Calculated properties

With r²SCAN+rVV10, we obtain for W(110) + 3.5 Br/nm² (adsorbed on the bare surface) (0.85 nm² surface cell) (remark: from a provisional projection) a mean Br-W ICOHP (added Br bonded to 3 W) of -2.03 eV and a mean Br-W bond order ICOBI (added Br bonded to 3 W) of 0.32.